DFT results

HfB$_2$ in #164, Ga$_{Hf}$, 1 of 18 replaced; AM05 (remark: doubtful: the k-mesh, or the interpolation on it, may be too coarse); density of states N(E) averaged over approximately E$_F$ ± 0.4 eV 0.084 states/eV per atom
Be4Sn4P4BiSb3 in P1; PBEsol; density of states N(E) averaged over approximately E$_F$ ± 0.4 eV 0.060 states/eV per atom; mixing enthalpy with respect to Cc BeSnPBi and Cc BeSnPSb 1.077 meV per atom
HfZr$_3$N in #221, neutral Vac$_{Zr}$, 40-atom simulation cell; SCAN+rVV10; density of states N(E) averaged over approximately E$_F$ ± 0.4 eV 0.866 states/eV per atom
Pt$_2$PdSi$_4$ in #166, neutral Si$_{i}$, 28-atom simulation cell; PBEsol; density of states N(E) averaged over approximately E$_F$ ± 0.4 eV 0.285 states/eV per atom
tetragonal BiAlLa₆ in P4/mmm, In_Al, 1 in 4; HSE06; density of states N(E) averaged over approximately E$_F$ ± 0.4 eV 1.004 states/eV per atom
Sc$_2$AgGa in #225, neutral Ag$_{Sc}$, 32-atom simulation cell; r²SCAN; density of states N(E) averaged over approximately E$_F$ ± 0.4 eV 0.663 states/eV per atom
ZrTaMo2S8 in Pmm2; rVV10; density of states N(E) averaged over approximately E$_F$ ± 0.4 eV 0.557 states/eV per atom
La$_3$RuTe in #12, I$_{Te}$, 1 of 6 replaced; r2SCAN+rVV10+SOC (remark: doubtful: the cells may differ in a second way, such as a distortion that only some of them made, so their differences needn't come from the stated change); density of states N(E) averaged over approximately E$_F$ ± 0.4 eV 0.690 states/eV per atom
RhPt$_2$Zn$_4$ in #139, neutral Vac$_{Rh}$, 28-atom simulation cell; vdW-DF-cx; density of states N(E) averaged over approximately E$_F$ ± 0.4 eV 0.339 states/eV per atom
MnNi6Zn in P-6m2, neutral H interstitial, 24-atom cell; HSE12s; density of states N(E) averaged over approximately E$_F$ ± 0.4 eV 0.238 states/eV per atom; spin polarization around the Fermi energy -13.86 %; total spin moment m$_s$ of the cell 29.52 μB; maximum spin magnetic moment on a single atom 4.208 μB
MnAl$_{12}$ in #204, Li$_{Mn}$, 1 of 4 replaced; r²SCAN; density of states N(E) averaged over approximately E$_F$ ± 0.4 eV 0.332 states/eV per atom
Ca$_2$AgGa$_3$Ge$_4$ in #115, Cu$_{Ag}$, with 25% copper; PBEsol+SOC; density of states N(E) averaged over approximately E$_F$ ± 0.4 eV 0.298 states/eV per atom
Y18Sn6PTe11 in C2; PBEsol; density of states N(E) averaged over approximately E$_F$ ± 0.4 eV 0.306 states/eV per atom
WV2IrO8 in Imm2, Mo substituting for V (site 2 of 2), 1 in 6; BLYP; density of states N(E) averaged over approximately E$_F$ ± 0.4 eV 0.331 states/eV per atom; spin polarization around the Fermi energy 70.36 %; total spin moment m$_s$ of the cell 7.434 μB; maximum spin magnetic moment on a single atom 1.568 μB
MgTi$_2$Pd$_4$Zn in #166, neutral Vac$_{Zn}$, 32-atom simulation cell; PBEsol; density of states N(E) averaged over approximately E$_F$ ± 0.4 eV 0.863 states/eV per atom
SrMg$_8$Zn$_4$ in #12, neutral Mg$_{Zn}$, 26-atom simulation cell; r²SCAN (remark: doubtful); density of states N(E) averaged over approximately E$_F$ ± 0.4 eV 0.361 states/eV per atom
ZrSi2-type HfSi$_2$, Pb$_{Si}$ (next to 4 Hf and 4 Si), with 12.5% lead; r²SCAN (remark: doubtful: the k-mesh, or the interpolation on it, may be too coarse); density of states N(E) averaged over approximately E$_F$ ± 0.4 eV 0.276 states/eV per atom
TaMo$_3$S$_6$Se$_2$ in #187, I$_{Se}$, 1 of 8 replaced; r2SCAN+D3(BJ)+SOC; density of states N(E) averaged over approximately E$_F$ ± 0.4 eV 0.154 states/eV per atom
IrPd3Al4 in R3, Pt substituting for Ir, 1 in 4; PBEsol; density of states N(E) averaged over approximately E$_F$ ± 0.4 eV 0.362 states/eV per atom
Y8Sb3Te4 in C2/m, P substituting for Te (site 3 of 3), 1 in 8; HSE06; density of states N(E) averaged over approximately E$_F$ ± 0.4 eV 0.365 states/eV per atom
HfNi$_2$Si$_2$ in #139, Ag$_{Hf}$, 1 of 5 replaced; PBEsol; density of states N(E) averaged over approximately E$_F$ ± 0.4 eV 0.538 states/eV per atom
La$_8$Sb$_5$Te in #82, Pb$_{Sb}$ (site 2 of 2), 1 of 10 replaced; MVS; density of states N(E) averaged over approximately E$_F$ ± 0.4 eV 0.918 states/eV per atom
Mg2Rh3In in P4/mmm; WC; density of states N(E) averaged over approximately E$_F$ ± 0.4 eV 0.508 states/eV per atom
CrFe$_2$Al in #123, Ti$_{Cr}$, 1 of 8 replaced; PBEsol; density of states N(E) averaged over approximately E$_F$ ± 0.4 eV 0.998 states/eV per atom; spin polarization around the Fermi energy 1.24 %; total spin moment m$_s$ of the cell 0.488 μB; maximum spin magnetic moment on a single atom 0.348 μB
NaZr$_2$AsTe$_2$ in #166; HSEsol; density of states N(E) averaged over approximately E$_F$ ± 0.4 eV 0.238 states/eV per atom
BaAuGe in P63/mmc, Zn substituting for Au, 1 in 8; optB88-vdW; density of states N(E) averaged over approximately E$_F$ ± 0.4 eV 0.706 states/eV per atom
W$_3$Ni$_2$N in #213, P$_{N}$, 1 of 4 replaced; r2SCAN+rVV10; density of states N(E) averaged over approximately E$_F$ ± 0.4 eV 0.578 states/eV per atom
La$_2$Pd$_4$CuGa$_3$ in #115, neutral Vac$_{Pd}$ (site 3 of 3), 30-atom simulation cell; PBEsol; density of states N(E) averaged over approximately E$_F$ ± 0.4 eV 0.650 states/eV per atom
Ti2NbCN2 in I4mm, neutral Ti vacancy (next to 1 C and 5 N), 54-atom cell; HSE06; density of states N(E) averaged over approximately E$_F$ ± 0.4 eV 0.260 states/eV per atom
PdCuAl$_2$ in #225, Co$_{Pd}$, 1 of 8 replaced; r2SCAN+rVV10; density of states N(E) averaged over approximately E$_F$ ± 0.4 eV 0.229 states/eV per atom
Zr$_7$As$_4$ in #2, neutral As$_{i}$, 44-atom simulation cell; r2SCAN+SOC (remark: doubtful: the average over energy may be far from the value at the Fermi level itself, and can even change the other way); density of states N(E) averaged over approximately E$_F$ ± 0.4 eV 0.569 states/eV per atom
LaRu2AlO6 in Pmn21; WC; density of states N(E) averaged over approximately E$_F$ ± 0.4 eV 0.609 states/eV per atom